HSE06 gives EuOs₂P₂ [I4/mmm] a calculated VBM–CBM gap of 0.0 eV.
r²SCAN gives AgLiO₈Y₄ [Cmmm] a calculated VBM–CBM gap of 1.5 eV.